corundum (alumina), Cr_Al defect, neutral, 3 unpaired electrons, 1e20 defects/cm³, averaged over directions | PBEsol (partly with r2SCAN force constants) + T-matrix and Boltzmann transport (remark: the same calculation in r2SCAN missed its lab check; leaves out scattering by the defect's spin or reorientation) | loss of lattice thermal conductivity (LTC) at room temperature: 5.8 % | extra thermal resistivity at room temperature: 1.7 m K/kW